Calculations on an O atom (bonded to 2 In, 1 Ga and 1 Zn; 3.90 Å from the defect) at an O vacancy (charge +2; the missing O was bonded to 2 In and 2 Ga; nearest metals Ga at 2.0 Å, Ga at 2.3 Å, In at 2.5 Å, In at 2.5 Å and Ga at 3.0 Å) in amorphous InGaZnO4 (cooled at 3 K/ps) with LAK on r2SCAN geometries (remark: such values missed their lab check; a learned potential made the glass) yield a ¹⁷O quadrupole coupling C_Q (eQV_zz/h) of -3.27 MHz.
Calculations on a C atom (in a molecule with no bond to the surface; bonded to 3 H and N; one of 8 alike) of intact adsorbed Mo(NMe2)4 on am-SiO₂ with a surface OH concentration of 4.1 per nm² (coverage 0.69 × 10¹⁴ cm⁻²) with r2SCAN ΔSCF on r2SCAN+rVV10 geometries (remark: not checked against measurements; one small patch, and a learned potential made the glass; the surface is metastable, as it has a lower form; at best metastable, as a reacted form is lower) yield a core-level C 1s binding-energy shift (relative to C bonded to 3 H and N in gaseous Mo(NMe2)4) of 0.30 eV, an initial-state part of the C 1s shift (relative to C bonded to 3 H and N in gaseous Mo(NMe2)4) of 0.92 eV and a final-state (screening) part of the C 1s shift (relative to C bonded to 3 H and N in gaseous Mo(NMe2)4) of -0.62 eV.
Calculations on interstitial Br in Ru [P63/mmc] (most stable site, Br next to 4 Ru, Br taken from Br2 gas) with r2SCAN+rVV10 on rescaled r2SCAN geometries (remark: not checked against measurements; the small cell strains the interstitial, raising its energy) yield a dissolution energy neglecting zero-point vibrations of 9.48 eV and a solution energy including r2SCAN zero-point energy of 9.54 eV.
Calculations on SiF(CH₃)₃* dissociation into SiF(CH₃)₂* and CH₃* on Mo(110) with optB88-vdW//rev-vdW-DF2 (remark: not checked against measurements) yield a reaction energy with each species adsorbed separately of -0.81 eV.
With r2SCAN+rVV10, we obtain for an unsupported c-HfO₂(111) film (P4̄3m, 5 cation layers) (2 H₂O(ads) per side per cell, cell area 44 Å²) (remark: not checked against measurements; the film left that phase as it relaxed, and what it became depends on the search; sensitive to the arrangement of H; the k-mesh can miss a band edge) an IP (surface with the higher vacuum level) of 6.92 eV, an E_vac − E_VBM at the surface with the lower E_vac of 5.76 eV, an EEA on the high-vacuum-level side of the film of 3.10 eV, an electron affinity of the surface with the lower vacuum level of 1.93 eV and a calculated bandgap (counting any surface states) of 3.83 eV.
Calculations on the reaction SiH3CH3(g) → SiH2CH3* + H* (dissociative adsorption) at neighbouring atoms of two dimers in one row (bare Si and bare Si) on clean Si(001)-2×1 (2.36 nm² cell) with transition-state theory on rev-vdW-DF2//r2SCAN+rVV10 (remark: r2SCAN+rVV10 missed its lab check on barriers; a state with two lone dangling bonds may have a lower, spin-polarized form) yield a log10 of the rate constant in s⁻¹ from the adsorbed state at 800 °C of 10.4 and a log10 of the rate constant in s⁻¹ from the adsorbed state at 1000 °C of 10.7.